Computed values

1. polar Pca2₁ HfO$_2$ with cation-site La and anion-site H fractions of 6.25% and 3.12% respectively, σ = 0, Hf$_{30}$La$_2$O$_{62}$H$_2$ SQS (one configuration), homogeneous P reversal through P4_2/nmc: GGA-PBEsol (remark: the same calculation in r2SCAN+rVV10 missed its lab check; the tetragonal structure is distorted; real films switch at far lower fields) intrinsic coercive field from the path's steepest slope (forward) 16.7 MV/cm, intrinsic coercive field from the path's steepest slope (backward) 10.7 MV/cm
2. Si$_3$N$_4$, recoiling N atom, β-Si$_3$N$_4$ lattice, site on a triad axis, 3-fold coordinated by Si, cell size 182 atoms, temperature 0 K, recoil misaligned from [-1010] by ca. 3° and aimed 50° off a bonded neighbour, Si atom at a lateral offset of 1.3 Å and a forward distance of 1.1 Å: r2SCAN molecular dynamics greatest kinetic energy of any other atom (after a recoil of 18.8 eV) 4.3 eV
3. GaN, lithium replacing gallium next to indium replacing gallium, charge -2, Cs symmetry, local vibrational mode: the highest of 9, mostly of atoms other than the defect's Li: PBEsol at r2SCAN's lattice (remark: may lie within the host's longitudinal optical band) harmonic wavenumber 746 cm-1
4. gas-phase dissociation Ge(allyl)Me3 → GeMe3 + allyl: CCSD(T)//ωB97X-D3(BJ) (remark: not checked against measurements) bond dissociation energy at 0 K 2.88 eV
5. (Y, Nb) co-doped SrZrO$_3$ perovskite (1 Y and 1 Nb on Zr sites per 8 f.u.), lowest-energy arrangement found, stress-free relaxation, SG P-1, pseudocubic axes chosen so a ≤ b ≤ c, single domain at 0 K with strain fixed: DFT-LDA (remark: the same calculation in r2SCAN+rVV10 missed its lab check) mean static permittivity 42.7, static permittivity along a 51.0, static permittivity along b 45.9, static permittivity along c 31.2
6. aqueous cleavage of the Si-O bond of SiF-O at a corner of the prism Si6O9, on the edge between its two triangles, whose other corners bear H (a cluster model of SiO2) by HF2⁻, 1 M etchant, 3 more waters treated explicitly, associative channel: ωB97M-V/SMD//B3LYP-D4 (remark: this method missed its lab check) electronic energy of the third intermediate relative to the separated reactants (adduct) -72.9 kJ/mol, electronic energy of the fourth transition state relative to the separated reactants (Si-O breaks) -64.7 kJ/mol, electronic energy of the product complex relative to the separated reactants -102.3 kJ/mol
7. a-In-Zn-O (cation ratio In:Zn = 1:3), Zn atom (neighbours O at 1.94 and 1.99 Å; H at 1.59 and 1.74 Å; nearest metal Zn at 2.83 Å; 1.59 Å from the defect) at an O vacancy holding two H (charge 0; as two H on metals; the missing O was bonded to 4 Zn; nearest metals Zn at 1.7 Å, Zn at 2.0 Å, Zn at 2.5 Å, Zn at 3.1 Å and Zn at 3.4 Å): r2SCAN meta-GGA (remark: such values missed their lab check; a learned potential made the glass; includes a lasting rearrangement of the glass) quadrupole coupling C_Q of ⁶⁷Zn 14.6 MHz, field-gradient asymmetry η 0.68
8. Ru(0001) covered by a quarter monolayer of hcp-hollow O in a (2×2) structure, band of the bend of CH bonded to two C and Pt (the 2nd highest in wavenumber of 7 such; one mode per cell) at the reacting site after the step Pt(MeCp)Me3 → Pt(MeCp)Me2* + Me*, 1.0 nm² supercell: GGA-PBEsol (remark: such values missed their lab check in r2SCAN+rVV10; the product may have lower forms) harmonic wavenumber 1179 cm-1
9. tetragonal (P42/nmc) phase of ZrO$_2$ doped with Nd on 6.25% of cation sites, with 1.56% of the O sites vacant for charge compensation, lattice-matched to the polar phase's (001) plane under -2% biaxial strain, own minimum-energy orientation, cation disorder from a single Zr$_{30}$Nd$_2$O$_{63}$ SQS: GGA-PBEsol (remark: the same calculation in r2SCAN+rVV10 missed its lab check) energy relative to the polar Pca21 film -11.8 meV per formula unit
10. a-Ga-Zn-O (cation ratio Ga:Zn = 1:5), O atom (bonded to 4 Zn; 3.12 Å from the defect) at an O vacancy holding one H (charge +1; as H on metal; the missing O was bonded to 5 Zn; nearest metals Zn at 1.9 Å, Zn at 2.3 Å, Zn at 2.3 Å, Zn at 2.4 Å and Zn at 2.7 Å): LAK on r2SCAN geometries (remark: such values missed their lab check; a learned potential made the glass) quadrupole coupling C_Q of ¹⁷O 2.95 MHz
11. amorphous SiO2 on amorphous InGaZnO4 (model 2), O atom (bonded to 2 Ga at 1.96 to 2.09 Å, 1 Zn at 1.98 Å and 1 In at 2.08 Å; 2.5 Å from the defect's centre; 3.4 Å into the amorphous InGaZnO4 from the interface) at an O vacancy with 2 N in place of 2 O beside it (charge 0; 2.6 Å into the amorphous InGaZnO4 from the interface) in a stack: HSE06 ΔSCF (remark: atoms' shifts narrowly missed their lab check; one small model of the interface; includes a wider rearrangement of the stack; atoms move off their sites) core-level O 1s binding-energy shift (relative to the same atom without the defect) 0.43 eV
12. α-cristobalite SiO$_2$(101) with a single-silanol surface concentration of 4.9 × 10¹⁴ cm⁻², reaction O-Ta(OEt)4* + H2O → O-Ta(OH)(OEt)3* + EtOH (co-reactant's ligand exchange; following O-H* + Ta(OEt)5 → O-Ta(OEt)4* + EtOH; the grafted Ta is bonded to one O and one OH of the surface), 1.63 nm² surface cell: r2SCAN+rVV10 (remark: so low a frequency is only rough) lower bound on the transition state's imaginary frequency 73 cm-1